r²SCAN+rVV10 run on SiF₄ adsorbed on bare Ti-terminated TiN(111), coverage 1.08 per nm², intact (remark: the slab's magnetism is unchecked; the slab's magnetism is probably much exaggerated; at best metastable, as a reacted form is lower in r2SCAN+rVV10) finished: net Bader charge on the adsorbate = -1.49 e, work function change on adsorption = 0.34 eV, magnitude of the adsorbate's Hirshfeld spin moment = 0.21 μB
ωB97M-V//ωB97X-D3(BJ) run on gas-phase dissociative ionization e⁻ + Hf(NMe2)3(OAc) → Hf(NMe2)2(OAc) + NMe2⁺ (rearranged) + 2 e⁻ (remark: not checked against measurements) finished: thermochemical threshold energy at 0 K = 9.97 eV
CCSD(T)//ωB97X-D3(BJ) run on gas-phase dissociative ionization e⁻ + P(SMe)3 → P(SMe)2⁺ + SMe + 2 e⁻ (remark: not checked against measurements) finished: thermochemical threshold energy at 0 K = 9.36 eV
HSE06 run on gallium(III) nitride, Mg_Ga–Mg_Ga center, charge -1, spin 1/2, about Cs symmetry, nucleus: N with 2 Ga at 1.93 Å and 2 Mg at 2.10 to 2.14 Å, with the most spin finished: principal ¹⁴N hyperfine value (smallest in size) = -14.0 MHz, principal ¹⁴N hyperfine value (middle in size) = -14.1 MHz, principal ¹⁴N hyperfine value (largest in size) = 85.8 MHz, core-polarization part of the isotropic ¹⁴N hyperfine coupling = -33.7 MHz
r²SCAN+rVV10 run on a-SiOC (9 at.% C, H-free, Si₄₂C₁₀O₆₄ supercell), reaction Si-C + CH3OH → Si-OCH3 + H-C of one molecule with one Si-C bond, at one 1.93 Å bond picked as typical, with the attacked Si bonded to 2 O and 2 C, and the leaving C to 4 Si at angles of 109°, 113° and 117° to the bond, at the transition state (remark: the glass is a bond-switching model) finished: imaginary wavenumber with the rest of the glass held still = 1387 cm-1, distance from the attacked Si to the leaving C = 2.12 Å, distance from the attacked Si to the molecule's O = 1.75 Å, distance from the molecule's O to the transferred H = 1.22 Å, distance from the leaving C to the transferred H = 1.53 Å
a mean-field microkinetic model on rev-vdW-DF2 (worse than guessing on published processes) run on thermal ALD of Co on Co(0001) with an Co(tmeda)Cl₂ half-cycle followed by a N₂O half-cycle, doses: 10 Pa for 2 s then 100 Pa for 10 s, with 5 s purges, tmeda: tetramethylethylenediamine (remark: this model missed its lab check; may miss an oxide, with no Hubbard U; the model has no sink for the precursor's carbon, so any that stays limits growth; no growth of Co, with solid Co3O4 favoured; that may be false, as this functional puts deposition too far uphill) finished: net Co growth per cycle (200 °C) = 0.00 atoms/nm², net Co growth per cycle (300 °C) = 0.00 atoms/nm², net Co growth per cycle (400 °C) = 0.00 atoms/nm²
r²SCAN on r²SCAN+rVV10 geometries run on clean (110) surface of tungsten, C atom (in C4H10O2P; bonded to 2 H and 2 C; one of 2 alike) of reacted BuPO3H2 (split into C4H10O2P (on W) and OH (on W)), coverage 0.67 per nm² (remark: other products may be lower) finished: Bader charge of C (ground state) = 0.04 e, Bader charge of C (with the core hole, counting its charge) = -1.09 e, adsorbate's gain of Bader electrons with the core hole (which overstates the charge transfer) = 0.42, range of the initial-state C 1s shifts over the like atoms (highest less lowest) = 0.21 eV
optB88-vdW//rev-vdW-DF2 run on isomerization of cyclic CCHCHCHCH(ads) to CHCHCHCCH(ads) over Co/Si-terminated CoSi₂ (110) (remark: the same calculation in rev-vdW-DF2 missed its lab check; the saddle is mainly another motion than the bond's breaking) finished: activation barrier from the adsorbed reactant = 1.17 eV
B3LYP-D4/C-PCM with 12 explicit outer waters run on [Hf(H₃SiO₄)₂(H₂O)₆]²⁺ in aqueous solution, dodecahedral, singlet, ligand bound by 2 O, protonated at O ×6; ligand, in any protonation state: silicate finished: mean bond length from Hf to the ligand's O = 2.006 Å, mean bond length from Hf to water = 2.334 Å, number of hydrogen bonds donated to the outer waters = 15, number of hydrogen bonds accepted from the outer waters = 3
rev-vdW-DF2//r²SCAN+rVV10 run on α-cristobalite SiO₂(101) with single silanols (one OH per surface Si) at 4.9 per nm², reaction O-Ni(acac)* + H2S → O-Ni(SH)* + Hacac (co-reactant's ligand exchange; following O-H* + Ni(acac)2 → O-Ni(acac)* + Hacac; the grafted Ni is bonded to one O and one OH of the surface), 1.63 nm² cell (remark: not checked against measurements) finished: adsorption energy before reaction (negative if bound) = -0.45 eV, reaction energy (from the separated reactants to the separated products) = 0.51 eV, reaction energy (from the separated reactants to the separated products, at the best site found) = 0.44 eV, reaction energy (from the separated reactants to the adsorbed products, before desorption) = -0.29 eV, desorption energy of the gaseous product = 0.80 eV
RPA+rSE@PBEsol//r²SCAN+rVV10 run on MoF6 adsorbed on aminated monoclinic HfO2(001), with 3.8 bridging NH2 and 3.8 bridging OH per nm², coverage 0.95 per nm², intact (remark: not checked against measurements; the surface is metastable, as it has a lower form; at best metastable, as a reacted form is lower in r2SCAN+rVV10) finished: adsorption energy (negative if bound) = -1.27 eV
r²SCAN + T-matrix run on c-indium sesquioxide, Ru_In, S6-symmetric In site, charge +2, 3 unpaired electrons (remark: not checked against measurements; the defect's scattering is probably a little low; a charged defect's resonance can depend on the cell's size; leaves out scattering by the defect's spin or reorientation; the change in the bonds probably reaches beyond the atoms calculated) finished: lowest resonant phonon-scattering frequency (sharp or broad, from the scattering phase shifts) = 3.7 THz